DFT results

[hybrid DFT (HSE06)] rhombohedral AlAs2Ga3P2 in R3m: theoretical band gap = 2.03 eV
[hybrid DFT (HSE06)] monoclinic O3PbTi in P21/m: theoretical band gap = 4.08 eV
[evGW0@r²SCAN] ScAlN2 in P-4m2, +2% biaxial strain in the (001) plane, other dimensions held: theoretical band gap = 3.54 eV
[hybrid DFT (HSE06)] Ca3SbIBr2 in P4/mmm: theoretical band gap = 2.24 eV